Computed values

With B3LYP-D4/C-PCM, we obtain for the second transition state in the aqueous cleavage of the Ta-O bond of TaO(OH)2-OTaO(OH)2 (a cluster model of Ta2O5) by H3PO4 (3 further explicit waters, etchant at 1 mol/L, a path on which the metal first binds the new group; at this point: 2 H transfers) a Ta–O distance to the leaving group of 2.068 Å and an imag. freq. (abs. value) of 837 1/cm.

With ωB97X-D3(BJ), we obtain for the gas-phase conversion of TaI<sub>5</sub> to Ta(HCOO)I<sub>4</sub> via protonolysis by HCOOH with release of HI a Ta-O distance (new bond, first product) of 2.18 Å, a Mayer bond order of the new Ta-O bond in the first product of 1.14, a Hirshfeld partial charge on the Ta atom of the first product of 0.45 e, a new H–I bond length in the second product of 1.61 Å and a Mayer bond index for the H-I bond formed in the second product of 0.99.